DFT results

Neutral antisite P on the As sublattice (PAs) in InGaPAs [Pmm2, no. 25] (calculated in a cell of 32 atoms) was studied in HSE06@PBE, where its calculated max. energy gap near EF equals 0.990 eV and its calculated gap between the highest occupied and lowest unoccupied levels equals 0.990 eV.
Tl6SeI5 [Cm, no. 8] (closely spaced dopants) was studied in rVV10, where its calculated max. energy gap near EF equals 1.057 eV and its calculated gap between the highest occupied and lowest unoccupied levels equals 1.057 eV.
Within r2SCAN+D3(BJ), a neutral Li interstitial defect (Li(i)) in Al2PAs [R3m, no. 160] (calculated in a cell of 28 atoms) is found to have a calculated max. energy gap near EF of 1.702 eV and a calculated gap between the highest occupied and lowest unoccupied levels of 0.000 eV.
GaB2Al3N6 [P31m, no. 157] was studied in revPBE+D3(BJ), where its calculated max. energy gap near EF equals 3.990 eV and its calculated gap between the highest occupied and lowest unoccupied levels equals 3.990 eV.
Within PBEsol+D3, the neutral Zn vacancy (VZn) (site 1 of 4) in MgCdZn4O6 [P3m1, no. 156] (calculated in a cell of 36 atoms) (remark: doubtful: the moment doesn't fit the electron count, so bands are partly filled on this k-mesh) is found to have a calculated max. energy gap near EF of 0.806 eV and a calculated gap between the highest occupied and lowest unoccupied levels of 0.000 eV.
Within PBE+D3(BJ), α-titanium nitride bromide [Pmmn, no. 59] is found to have a calculated max. energy gap near EF of 0.579 eV and a calculated gap between the highest occupied and lowest unoccupied levels of 0.579 eV.
F substituting for O (next to 1 Hf and 1 Zr) in HfZr3O8 [I-42m] (1 in 16) was studied in revPBE (remark: doubtful: the moment doesn't fit the electron count, so bands are partly filled on this k-mesh), where its calculated max. energy gap near EF equals 3.340 eV and its calculated gap between the highest occupied and lowest unoccupied levels equals 0.000 eV.
Al5P4As [R3m, no. 160] was studied in hybrid DFT (HSE06), where its calculated max. energy gap near EF equals 2.015 eV and its calculated gap between the highest occupied and lowest unoccupied levels equals 2.015 eV.
SiGe [Imm2, no. 44] (-1.2% biaxial strain in the (110) plane) was studied in PBE0@PBE, where its calculated max. energy gap near EF equals 1.576 eV and its calculated gap between the highest occupied and lowest unoccupied levels equals 1.576 eV. Experiment gives Si0.5Ge0.5 (alloy, amorphous) an optical gap of 1.43 eV (film, hydrogenated a-Si,Ge:H, about 50 at.% Ge, magnetron sputtered, Tauc plot).
N-site C (CN) in w-aluminium nitride (sublattice concentration 1/18) was studied in PBE0, where its calculated max. energy gap near EF equals 3.318 eV, its calculated gap between the highest occupied and lowest unoccupied levels equals 2.280 eV, its net spin magnetisation per cell equals 1 μB and its largest atomic spin magnetic moment equals 0.316 μB. Experiment gives undoped AlN (adamantine, P63mc) a band gap of 6.2 eV (300 K).
Within WC, an ultrathin sheet of indium(II) telluride is found to have a calculated max. energy gap near EF of 1.256 eV and a calculated gap between the highest occupied and lowest unoccupied levels of 1.256 eV.
Within DFT (PBE), Sb-site Si (SiSb) in B2AsSb [R3m, no. 160] (sublattice concentration 1/7) is found to have a calculated max. energy gap near EF of 0.770 eV and a calculated gap between the highest occupied and lowest unoccupied levels of 0.000 eV.
Neutral antisite S on the Se sublattice (SSe) in Zn4TeSe2S [P-42m, no. 111] (calculated in a cell of 32 atoms) was studied in DFT (PBEsol), where its calculated max. energy gap near EF equals 1.000 eV and its calculated gap between the highest occupied and lowest unoccupied levels equals 1.000 eV.
Al4BAs5 [Cm, no. 8] was studied in hybrid DFT (HSE06), where its calculated max. energy gap near EF equals 1.120 eV and its calculated gap between the highest occupied and lowest unoccupied levels equals 1.120 eV.
Cd3S2Se [P3m1, no. 156] was studied in WC, where its calculated max. energy gap near EF equals 0.598 eV and its calculated gap between the highest occupied and lowest unoccupied levels equals 0.598 eV.
Within DFT-LDA, a neutral Ga-on-V antisite in Sr2GaVO6 [Fm-3m] (40-atom cell) is found to have a calculated max. energy gap near EF of 1.356 eV and a calculated gap between the highest occupied and lowest unoccupied levels of 0.000 eV.
GeSi5 [Cmc21] was studied in PBE0@PBE, where its calculated max. energy gap near EF equals 1.559 eV and its calculated gap between the highest occupied and lowest unoccupied levels equals 1.559 eV.
Within DFT (PBE), marcasite-type ruthenium diphosphide [Pnnm, no. 58] is found to have a calculated max. energy gap near EF of 0.503 eV and a calculated gap between the highest occupied and lowest unoccupied levels of 0.503 eV. Measurements on it find an optical gap of 0.8 eV (300 K, direct).
alpha-quartz GeO2 [P3121] was studied in PBE0@PBE, where its calculated max. energy gap near EF equals 5.826 eV and its calculated gap between the highest occupied and lowest unoccupied levels equals 5.826 eV. Measurements on GeO2 (P3121) find a band gap of 6.6 eV (hexagonal, quartz type).
Cd substituting for Bi (6-fold site) in LaBi2FeO6 [R3] (1 in 6) was studied in DFT (PBE), where its calculated max. energy gap near EF equals 0.619 eV and its calculated gap between the highest occupied and lowest unoccupied levels equals 0.000 eV.
Within DFT-LDA, germanium carbide [P3m1, no. 156] is found to have a calculated max. energy gap near EF of 2.034 eV and a calculated gap between the highest occupied and lowest unoccupied levels of 2.034 eV.
Within DFT-LDA, an ultrathin sheet of H2CdO2 is found to have a calculated max. energy gap near EF of 2.183 eV and a calculated gap between the highest occupied and lowest unoccupied levels of 2.183 eV.
Within LAK, Sb substituting for Pb (site 3 of 3) in MgPb3O4 [P4mm] (1 in 12) is found to have a calculated max. energy gap near EF of 2.021 eV and a calculated gap between the highest occupied and lowest unoccupied levels of 0.000 eV.
Within r2SCANh, neutral antisite Se on the W sublattice (SeW) in WMoSe2Te2 [P-6m2, no. 187] (calculated in a cell of 24 atoms) (remark: doubtful) is found to have a calculated max. energy gap near EF of 0.610 eV.
Within hybrid DFT (HSE06), Zn3S2Se [Cm, no. 8] (+1.2% biaxial strain in the (11-20) plane ({110} of the parent cubic lattice)) is found to have a calculated max. energy gap near EF of 2.408 eV and a calculated gap between the highest occupied and lowest unoccupied levels of 2.408 eV.
Sn substituting for In in hexagonal InGaO3 [P63/mmc] (1 in 6) was studied in DFT-LDA, where its calculated max. energy gap near EF equals 1.469 eV and its calculated gap between the highest occupied and lowest unoccupied levels equals 0.000 eV. In experiments on undoped InGaO3 (β-Ga2O3 type, C2/m), the band gap is 3.3 eV (approximate).
Within DFT (PBE), Mg6N2PSb [P4/mmm] is found to have a calculated max. energy gap near EF of 1.187 eV and a calculated gap between the highest occupied and lowest unoccupied levels of 1.187 eV.
Within DFT (PBE), Y2GaVO7 [Cm, no. 8] is found to have a calculated max. energy gap near EF of 2.974 eV and a calculated gap between the highest occupied and lowest unoccupied levels of 2.974 eV.
Within r2SCAN+D3(BJ), neutral antisite Mg on the Sn sublattice (MgSn) (site 2 of 2) in MgSn3O4 [I4mm, no. 107] (calculated in a cell of 32 atoms) is found to have a calculated max. energy gap near EF of 1.694 eV and a calculated gap between the highest occupied and lowest unoccupied levels of 1.694 eV.
Within hybrid DFT (HSE06), AlB3P4 [P-43m, no. 215] is found to have a calculated max. energy gap near EF of 1.625 eV and a calculated gap between the highest occupied and lowest unoccupied levels of 1.625 eV.
Nb-site Ta (TaNb) in Ba3SrNb2O9 [P-3m1, no. 164] (sublattice concentration 1/4) was studied in DFT (r2SCAN), where its calculated max. energy gap near EF equals 3.386 eV and its calculated gap between the highest occupied and lowest unoccupied levels equals 3.386 eV.
Within PBE0@PBE, zinc-blende gallium mononitride [F-43m, no. 216] is found to have a calculated max. energy gap near EF of 3.387 eV and a calculated gap between the highest occupied and lowest unoccupied levels of 3.387 eV. In the lab, it shows a band gap of 3.27 eV (zincblende, direct).